According to r2SCAN, BaSrPd2Ga2 [P-3m1] has an E_f of -0.66 eV atom⁻¹.
At the HSE06 level, Pt2Te2ClF3 [P1] shows a calculated Eg of 2.17 eV.
According to LDA, Ta2W4Ti [R-3m] has a density of states within about 0.2 eV of the Fermi energy of 0.989 states/eV per atom.
According to HSE06, Ge3N2O3 [Cmcm] has a calculated Eg of 3.41 eV.